orthorhombic Cs3TaS4 (Pnma) was studied in r2SCAN and r2SCAN+rVV10, where its highest polar longitudinal optical phonon frequency equals 444 cm⁻¹. PdSe2O5 (C2/c) was studied in r2SCAN and r2SCAN+rVV10, where its highest polar longitudinal optical phonon frequency equals 841 cm⁻¹. tetragonal Hf2TiNi4Sb4 (I-42m) was studied in r2SCAN meta-GGA, where its highest polar longitudinal optical phonon frequency equals 272 cm⁻¹. Within r2SCAN and HSE06, monoclinic gadolinium molybdate (Gd2Mo3O12) (C2/c) is found to have a highest polar longitudinal optical phonon frequency of 963 cm⁻¹. orthorhombic BaY2Se4 (Cmcm) was studied in r2SCAN and r2SCAN+rVV10, where its highest polar longitudinal optical phonon frequency equals 255 cm⁻¹. HfW2O8 (P-3m1) was studied in r2SCAN and r2SCAN+rVV10, where its highest polar longitudinal optical phonon frequency equals 1024 cm⁻¹. rhombohedral Ga4AlSb5 (R3m) was studied in r2SCAN and r2SCAN+rVV10, where its highest polar longitudinal optical phonon frequency equals 332 cm⁻¹. Within r2SCAN meta-GGA, rhombohedral TlBS2 (R-3m) is found to have a highest polar longitudinal optical phonon frequency of 744 cm⁻¹. rhombohedral chromium silicon telluride (CrSiTe3) (R-3) was studied in r2SCAN+rVV10 and PBEsol+U, where its highest polar longitudinal optical phonon frequency equals 368 cm⁻¹. Within r2SCAN meta-GGA, α-SrCN2 (Pnma) is found to have a highest polar longitudinal optical phonon frequency of 2160 cm⁻¹. orthorhombic InAl4Sb5 (Imm2) was studied in r2SCAN and r2SCAN+rVV10, where its highest polar longitudinal optical phonon frequency equals 330 cm⁻¹. Within r2SCAN+U and HSE06, monoclinic MnB2O4 (C2/c) is found to have a highest polar longitudinal optical phonon frequency of 1244 cm⁻¹. Within r2SCAN meta-GGA, orthorhombic zinc diselenite (ZnSe2O5) (Pbcn) is found to have a highest polar longitudinal optical phonon frequency of 895 cm⁻¹. tetragonal Sr2CaAsN (P4/mmm) was studied in r2SCAN and r2SCAN+rVV10, where its highest polar longitudinal optical phonon frequency equals 424 cm⁻¹. NdHo3S6 (P21/m) was studied in r2SCAN meta-GGA, where its highest polar longitudinal optical phonon frequency equals 353 cm⁻¹. rhombohedral CaBi2ZrO6 (R3) was studied in r2SCAN meta-GGA, where its highest polar longitudinal optical phonon frequency equals 649 cm⁻¹.